Calculated properties

| crystal | case | method | remark | result |
|---|---|---|---|---|
| S in place of N at the 180° domain wall on (11-20) in wurtzite AlN | the armchair inversion boundary, charge +1, one defect per 107 Å² of wall, wall moving held flat | r²SCAN on r²SCAN+rVV10 geometries | not checked against measurements; uncorrected for its images' field, which can attract the wall | energy barrier for the domain wall to step through the defect in the easier direction 2.032 eV; ΔE‡ of the domain-wall step through the defect, harder direction 2.032 eV; ΔE_barrier for the DW to pass the defect, overall, easier direction 2.350 eV; largest overall uphill energy for the domain wall to get past the defect, harder of the two directions 2.350 eV |
| H_O at the 180° (21-30) domain wall in wurtzite ZnO | IDB* inversion domain boundary, kinks every 2½ unit cells, wall step by motion of these kinks, defect charge +1, 1 defect per 89 Å² of wall | PBEsol on r²SCAN+rVV10 geometries | not checked against measurements; uncorrected for its images' field, which can attract the wall | energy barrier for the domain wall to step through the defect in the easier direction 0.252 eV; ΔE‡ of the domain-wall step through the defect, harder direction 0.252 eV; ΔE_barrier for the DW to pass the defect, overall, easier direction 0.724 eV; largest overall uphill energy for the domain wall to get past the defect, harder of the two directions 0.732 eV |
| vacant O site at the (100)-oriented 180° domain wall in tetragonal-phase BaTiO3 | biaxially clamped to SrTiO3 along a and b, defect charge state +2, located at (0.5, 0.5, 0) of the paraelectric parent cell, periodic wall area 65 Å² per defect, wall moved without bending | LDA on r²SCAN+rVV10 geometries | not checked against measurements; the defect partly reverses its neighbours; uncorrected for its images' field, which can attract the wall; may not be converged with the cell's length | energy barrier for the domain wall to step through the defect in the easier direction 0.190 eV; ΔE‡ of the domain-wall step through the defect, harder direction 0.190 eV; ΔE_barrier for the DW to pass the defect, overall, easier direction 0.388 eV; largest overall uphill energy for the domain wall to get past the defect, harder of the two directions 0.390 eV |
| substitutional Nb on the Ti site at the 180° domain wall lying in the (100) plane of tetragonal BaTiO3 | biaxially clamped to SrTiO3 along a and b, defect charge state +1, located at (0.5, 0.5, 0.5) of the paraelectric parent cell, periodic wall area 65 Å² per defect, wall moved without bending | r²SCAN+rVV10 | not checked against measurements; uncorrected for its images' field, which can attract the wall | energy barrier for the domain wall to step through the defect in the easier direction 0.219 eV; ΔE‡ of the domain-wall step through the defect, harder direction 0.219 eV; ΔE_barrier for the DW to pass the defect, overall, easier direction 0.299 eV; largest overall uphill energy for the domain wall to get past the defect, harder of the two directions 0.300 eV |
| Y in place of Al at the 180° domain wall on (11-20) in wurtzite AlN | the armchair inversion boundary, charge 0, one defect per 107 Å² of wall, wall moving held flat | HSE06 on r²SCAN+rVV10 geometries | not checked against measurements | energy barrier for the domain wall to step through the defect in the easier direction 1.823 eV; ΔE‡ of the domain-wall step through the defect, harder direction 1.823 eV; ΔE_barrier for the DW to pass the defect, overall, easier direction 2.118 eV; largest overall uphill energy for the domain wall to get past the defect, harder of the two directions 2.118 eV; ΔE‡ for motion of the undefected domain wall, same area of wall 2.017 eV |
| Fe in place of Ga at the 180° domain wall on (10-10) in wurtzite GaN | the zigzag inversion boundary IDB*, charge 0, one defect per 99 Å² of wall, wall moving held flat | PBEsol on r²SCAN+rVV10 geometries | not checked against measurements | energy barrier for the domain wall to step through the defect in the easier direction 3.063 eV; ΔE‡ of the domain-wall step through the defect, harder direction 3.128 eV; ΔE_barrier for the DW to pass the defect, overall, easier direction 3.381 eV; largest overall uphill energy for the domain wall to get past the defect, harder of the two directions 3.382 eV; ΔE‡ for motion of the undefected domain wall, same area of wall 3.305 eV |
| Be in place of Hf at the 180° domain wall on (010) in polar orthorhombic (Pca21) Hf0.5Zr0.5O2 | with the tetragonal pattern reversed and the polar layers in register, which is locally Pbca, cations ordered in planes that alternate along c, charge -2, defect at (0, 0, 0) of the non-polar parent's cell, one defect per 53 Å² of wall, wall moving with oxygen crossing the cation plane | r²SCAN on r²SCAN+rVV10 geometries | not checked against measurements; uncorrected for its images' field, which can attract the wall | energy barrier for the domain wall to step through the defect in the easier direction 0.893 eV; ΔE‡ of the domain-wall step through the defect, harder direction 0.924 eV; ΔE_barrier for the DW to pass the defect, overall, easier direction 0.914 eV; largest overall uphill energy for the domain wall to get past the defect, harder of the two directions 0.924 eV |
| a vacancy of O at the 180° domain wall on (110) in polar orthorhombic (Pca21) Hf0.5Zr0.5O2 | with the tetragonal pattern reversed and the polar layers in register, cations ordered in planes that alternate along c, charge +2, defect at (0.25, 0.75, 0.25) of the non-polar parent's cell, 3-fold O site, one defect per 74 Å² of wall, wall moving with oxygen crossing the cation plane | r²SCAN on r²SCAN+rVV10 geometries | not checked against measurements; depends on the cell's width; a lower path may be missing; uncorrected for its images' field, which can attract the wall | energy barrier for the domain wall to step through the defect in the easier direction 0.241 eV; ΔE‡ of the domain-wall step through the defect, harder direction 1.148 eV; ΔE_barrier for the DW to pass the defect, overall, easier direction 1.112 eV; largest overall uphill energy for the domain wall to get past the defect, harder of the two directions 1.148 eV |